Computed values

At the DFT-PBEsol level, orthorhombic Hf$_{4}$GaC$_{2}$Te (space group Amm2, no. 38) shows an average DOS within approximately ±0.4 eV of the Fermi level of 0.273 states/eV per atom.